Computed values

Compound	Symmetry	System	Functional	Remark	Surface energy [J/m²]
tetragonal Al2Rh3Mo(110) slab	P4/mmm	6.1 Å thin film	vdW-DF-cx	doubtful: it includes the strain energy of another functional's geometry	2.7
Gd2SCl4	C2/c	(001) surface, 10.3 Å film	DFT-PBEsol	-	0.6
trigonal RuLaSbO6(11-20) slab	P312	7.9 Å thin film	N12	doubtful: it includes the strain energy of another functional's geometry	1.1
orthorhombic GaCu2Pt5(100) slab	Pbam	8.1 Å thin film	r2SCAN+SOC	doubtful: it includes the strain energy of another functional's geometry	2.0